Simulation summary

r2SCAN run on trigonal La2AlBr3 in P-3m1 (remark: the magnetic order is undecided) finished: net magnetization = 0.11 Bohr magnetons per atom
r²SCAN+rVV10 run on orthorhombic Th(CN2)2 in Fddd finished: formation energy = -0.87 eV/atom
r²SCAN+rVV10 run on (11-1) monoclinic LiGeNbO5 surface in P21/c finished: surface formation energy = 1.20 J/m2
r²SCAN+rVV10 run on monoclinic CdTe3 in C2/c finished: ρ_calc = 6.36 g/cc, cohesion energy = 2.40 eV/atom
HSE06 run on orthorhombic TlCuCdTe2 in Pnma finished: calculated VBM–CBM gap = 1.25 eV
r²SCAN+U run on triclinic WMoO6 in P1 finished: calculated smallest direct gap = 2.20 eV
r2SCAN run on monoclinic LiAg2AuSi2P4 in C2 finished: shear modulus = 40 GPa, modulus of elasticity in tension = 104 GPa
r²SCAN+U run on rhombohedral InMoO3 in R-3, temperature: 300 (remark: without scattering by spins) finished: largest principal value of the r2SCAN+U BTE lattice thermal conductivity tensor at 300 K = 17.46 W/mK, average lattice thermal conductivity of the isotopically pure crystal at 300 K (BTE, r2SCAN+U) = 15.93 W/mK, BTE-calculated LTC along the a axis at 300 K using r2SCAN+U = 14.85 W/mK, lattice thermal conductivity along the b axis at 300 K (BTE, r2SCAN+U) = 14.85 W/mK, lattice thermal conductivity along the c axis at 300 K (BTE, r2SCAN+U) = 17.46 W/mK